First-principles data

PBEsol run on carbon dioxide (CO₂) (#152) finished: energy relative to the P6222 structure = -153.8 meV/atom